Computed values

formula; space group; method; result
RhNb8Ti2; C2/m, no. 12; r2SCAN meta-GGA; states at the Fermi level 1.30 per eV per atom
NbCs3F8; P63mc, no. 186; r2SCAN meta-GGA; "mean Bader basin volume (Cs) 34.9 Å³; mean Bader basin volume (Nb) 8.5 Å³; mean Bader basin volume (F) 15.9 Å³"
SnFe2Sc6; Immm, no. 71; r2SCAN meta-GGA; states at the Fermi level 0.73 per eV per atom
Sc5Co2Bi; I4/mcm; r2SCAN meta-GGA; "mean Bader basin volume (Sc) 13.8 Å³; mean Bader basin volume (Co) 26.4 Å³; mean Bader basin volume (Bi) 43.8 Å³"
Al5Mg; P1, no. 1; r2SCAN meta-GGA; "interband ε2 (3 eV) 4.6; interband ε2 (5 eV) 1.0"
Fe10ZrY; Pmmm, no. 47; r2SCAN meta-GGA; "resistivity times mean free path along worst axis 19.2 ×10⁻¹⁶ Ω m²; spin polarisation of current 47 %"
Ga2Ca5; Ibam, no. 72; r2SCAN meta-GGA; "absorption of a small sphere in water (400 to 700 nm) 23 μm²/μm³; absorption of a small sphere in water (700 to 1350 nm) 5.0 μm²/μm³"
UBeSrN3; P21/m, no. 11; r²SCAN shifted to the HSE06 gap; "refractive index at 589 nm (at 36° from c) 2.27; refractive index at 589 nm (at 52° from a) 2.57; refractive index at 589 nm (at 21° from b) 2.57"
C12H14N2O3S; P-1; r²SCAN+rVV10; "electrons per atom (filled shells, C 2p) 2.8; band centre from the valence band top (filled shells, C 2p) -5.03 eV; electrons per atom (filled shells, H 1s) 0.7; band centre from the valence band top (filled shells, H 1s) -6.01 eV; electrons per atom (filled shells, O 2p) 4.7; band centre from the valence band top (filled shells, O 2p) -4.22 eV"
UCu2NaCl8; P-1, no. 2; r²SCAN+U; "energy above hull 25 meV/atom; density 3.49 g/cm³"
ZnRh2NiSc4; R-3m, no. 166; r2SCAN meta-GGA; "mean Bader basin volume (Sc) 10.8 Å³; mean Bader basin volume (Ni) 19.7 Å³; mean Bader basin volume (Rh) 26.1 Å³; mean Bader basin volume (Zn) 19.6 Å³"
anti-Ruddlesden-Popper Sr4P2O; I4/mmm, no. 139; r²SCAN+rVV10; "energy above hull 0.0 meV/atom; cohesive energy 4.34 eV/atom; density 3.90 g/cm³"
Mg2VPt9; P4/mmm; r2SCAN meta-GGA; states at the Fermi level 0.84 per eV per atom
IrCo2; C2/m, no. 12; r2SCAN meta-GGA; "states at Fermi level with spin-orbit coupling 0.71 per eV per atom; cohesive energy with spin-orbit coupling 5.20 eV/atom"
Fe4WSc; F-43m, no. 216; r2SCAN meta-GGA; bulk modulus 163 GPa
LaCa3; P4/nmm, no. 129; r2SCAN meta-GGA; formation energy 0.01 eV/atom